Computed values

H-terminated Si(001)-(2×1) except at the reaction site, reaction SiCl3* + H* → SiCl2* + HCl(g) (elimination from an adsorbed fragment; the group's Cl leaves with the other site's H, and its Si atom bonds to that site) at the two atoms of one dimer (Ge-SiCl3 and Ge-H), 2.36 nm² cell by r2SCAN+rVV10 => bond distance of the new Si-Ge bond in the product state 2.34 Å
bare Ge(001)-2×1 surface, reaction SiCl2(g) → SiCl2* (addition to dangling bonds; the Si atom bridges the two sites) at neighbouring atoms of two dimers in one row (bare Ge and bare Ge), 2.56 nm² cell by r2SCAN+rVV10 => d(Si–Ge) in the product (shorter of the two new bonds) 2.46 Å, length of the longer of the two newly formed Si–Ge bonds in the product 2.47 Å
otherwise hydrogen-covered Si0.75Ge0.25(001)-(2×1) surface, epitaxially strained to the Si lattice parameter (−1.0%), reaction SiH2Cl2(g) → SiH2Cl* + Cl* (dissociative adsorption; SiH2Cl goes to the Ge atom and Cl to the Si atom) at the two atoms of one dimer (bare Si and bare Ge), 2.36 nm² cell by r2SCAN+rVV10 (remark: one random arrangement of the alloy) => bond distance of the new Si-Ge bond in the product state 2.37 Å, bond distance of the new Cl-Si bond in the product state 2.08 Å
clean Ge0.875Sn0.125(001)-(2×1), coherently strained to the Ge lattice constant (−1.9%), reaction SiH4(g) → SiH3* + H* (dissociative adsorption) at the two atoms of one dimer (bare Ge and bare Ge), 2.56 nm² cell by r2SCAN+rVV10 (remark: one random arrangement of the alloy) => bond distance of the new Si-Ge bond in the product state 2.37 Å, bond distance of the new H-Ge bond in the product state 1.54 Å